Q: What does r2SCAN give for rhombohedral Mn3RuSi (#160)?
A: The calculated energy gap E_g of the nitrogen-filled host is 0.00 eV.